Simulation summary

Compound	Case	Functional	Remark	Activation barrier from the separately adsorbed reactants [eV]
reaction Rh(acac)(cod)* + O* → Rh(cyclo[CH2CH2CHCHCH2CHCHCH])(acac)* + OH* on Rh(211) precovered with 7.9 O per nm²	1.78 nm² cell, acac: acetylacetonate, cod: 1,5-cyclooctadiene	r2SCAN+rVV10//rev-vdW-DF2	the same calculation in rev-vdW-DF2 missed its lab check on clean surfaces' barriers; the surface itself rearranges; the layer rearranges into a higher form than its reference, and a lower one may exist; the slab's lower magnetic state isn't used	1.97